bare a-Al2O3, Cl atom (bonded to Zr; 3.9 Å above the adsorbate-free surface's top heavy atom) of intact adsorbed ZrCl4, adsorbed at an areal density of 0.90/nm² / PBEsol ΔSCF on r²SCAN+rVV10 geometries (remark: not checked against measurements; one small patch, and a learned potential made the glass; at best metastable, as a reacted form is lower) / Cl 2p3/2 core-level shift (CLS) from the line of Cl bound to Zr in gas-phase ZrCl4: -1.86 eV
surface-hydroxylated m-HfO2(001) (7.6 OH_br/nm²), Cl atom (bonded to Cl, and to Hf of the surface; accepting an H bond from O) of intact adsorbed Cl2, adsorbed at an areal density of 0.95/nm² / r²SCAN ΔSCF on r²SCAN+rVV10 geometries (remark: not checked against measurements; less sure, as electrons probably drifted into a level that the hole pulls down) / Cl 2p3/2 core-level shift (CLS) from Cl bonded to Cl in the free Cl2 molecule: -2.03 eV / final-state contribution ΔE_final to the Cl 2p3/2 BE shift from Cl bonded to a neighboring Cl in gaseous Cl2: -2.32 eV